Computed values

clean Mo(110), diethylzinc adsorbed on a full inhibitor layer of aniline (bound by aniline → C6H6N* + ½ H2; 2.6 per nm²), less one molecule per cell,, 1.54 nm² cell by transition-state theory on r2SCAN+rVV10 (remark: not checked against measurements; with estimated vibrations) => Arrhenius Ea for molecular desorption at 250 °C 1.96 eV, base-10 logarithm of the Arrhenius A factor for non-dissociative desorption in s⁻¹ at 250 °C 17.8, log10(k_des/s⁻¹) for molecular desorption at 150 °C -5.5, log10(k_des/s⁻¹) for molecular desorption at 250 °C -1.1, log10(k_des/s⁻¹) for molecular desorption at 350 °C 1.9
P42/nmc-phase HfO₂(100) slab between two Ti-terminated TiN(111) contacts held at the same potential, 8 cation planes thick, clamped to the polar phase's lattice, pseudocubic indices, fourfold axis in the plane along the polar phase's long axis, rock-salt TiN strained to fit the film, abrupt single-domain model by RPBE on r2SCAN+rVV10 geometries (remark: not checked against measurements) => E − E_polar for the same capacitor stack 55 meV per formula unit, part of the energy relative to the polar capacitor that comes from the two interfaces and the field -0.29 J/m²